Te4O11F2 in C2/c | r²SCAN | bulk modulus: 101 GPa
Rb3CuAu2Bi2 in C2/m, monoclinic | r²SCAN+rVV10 | bulk modulus: 21 GPa
NaBeAs in I41md, no spin | r²SCAN | bulk modulus: 55 GPa
Sc2Ta3C5 in C2/m, monoclinic | GGA-PBE | bulk modulus: 258 GPa
Zr3O in R-3c | r²SCAN | bulk modulus: 139 GPa
Mn2As2O7 in C2/m | r²SCAN+U | bulk modulus: 112 GPa
Ba3SiO5 in I4/mcm | r²SCAN | bulk modulus: 83 GPa
V5Ga4 in P6_3/mcm, hexagonal | GGA-PBE | bulk modulus: 153 GPa
Li10Ca2O7 in P-3m1 | r²SCAN | bulk modulus: 93 GPa
YNi3Cu2 in P6/mmm, hexagonal | r²SCAN | bulk modulus: 152 GPa
LaIrBH in P4/nmm, tetragonal | r²SCAN | bulk modulus: 116 GPa
YCoIrGa2 in P4/nmm, tetragonal, nonmagnetic calculation | GGA-PBE | bulk modulus: 126 GPa
BaHfN2 in P4/nmm | r²SCAN+rVV10 | bulk modulus: 116 GPa
Cs2Ag2TiS4 in P4_2/mcm, tetragonal | r²SCAN+rVV10 | bulk modulus: 30 GPa
YAuGe in Imm2, orthorhombic | r²SCAN | bulk modulus: 97 GPa
Hf2Co in I4/mcm, tetragonal | GGA-PBE | bulk modulus: 134 GPa